Computed values

With r2SCAN meta-GGA, we obtain for MnAg2TeO6 (R3, #146) a conduction-band effective mass of 0.49 mₑ.

Calculations on chalcopyrite GaCuS2 with TASK yield a conduction-band effective mass of 0.24 mₑ. Experiment gives GaCuS2 (I-42d) an electron mass of 0.13 m_e (phase-shift-difference).